At the r²SCAN level, Sr2Pd4BiSb3 (No. 115) shows a real dielectric function ε1(633 nm) of -7.3 and an imaginary part of the relative permittivity at 633 nm of 7.2. According to r²SCAN, Sc6Ni5Cu (Cmmm) has a computed E_gap of 0.00 eV.